| Compound | Space group | Case | Method | Remark | Formation energy E_f [eV] |
|---|---|---|---|---|---|
| Sn2GeS3Se3 | No. 156 | neutral S-on-Ge antisite (S_Ge), 36-atom cell, from the pure elements | MS-PBEl | doubtful: it includes the strain energy of another functional's geometry | 2.1 |
| CaAg6Al6 | No. 12 | neutral Ca-on-Ag antisite (Ca_Ag) (site 1 of 3), 26-atom cell, from the pure elements | LDA | doubtful: it includes the strain energy of another functional's geometry | -1.4 |
| Mn2IrCo2PtGa2 | No. 115 | neutral Ir-on-Co antisite (Ir_Co) (site 2 of 2), 32-atom cell, from the pure elements | GGA-PBEsol | - | -0.1 |
| InGa4NAs4 | No. 160 | neutral N vacancy (V_N), 40-atom cell, from the pure elements | GGA-PBEsol | - | 0.9 |
| K2MoO2S2 | C2/c | neutral O vacancy, 28-atom cell, from the pure elements | r2SCAN+D3(BJ) | - | 4.7 |
| Sr2PdCu4Sb3 | P-4m2 | neutral Sr interstitial, 30-atom cell, from the pure elements | GGA-PBEsol | - | 3.0 |
| Au3InSnBi | No. 146 | neutral Au vacancy (V_Au), 24-atom cell, from the pure elements | r²SCAN | doubtful: it includes the strain energy of another functional's geometry | 0.3 |
| NiAl7 | No. 225 | neutral Al vacancy (V_Al) (next to 10 Al and 2 Ni), 64-atom cell, Al-rich | r2SCAN+rVV10 | - | 1.0 |
| Hg4SSe2Te | I-42m | neutral Hg-on-Se antisite, 32-atom cell, from the pure elements | r2SCAN+D4 | - | 2.0 |
| Zn3S2Te | No. 160 | neutral Te vacancy (V_Te), 24-atom cell, from the pure elements | GGA-PBEsol | - | 2.2 |
| Si2GeSn | No. 25 | neutral Sn-on-Si antisite (Sn_Si) (site 2 of 4), 32-atom cell, from the pure elements | HSE | doubtful: it includes the strain energy of another functional's geometry | 0.2 |
| TaW3S4Se4 | No. 44 | neutral Ta self-interstitial (Ta_i), 24-atom cell, from the pure elements | vdW-DF3-opt1 | doubtful: it includes the strain energy of another functional's geometry | 1.0 |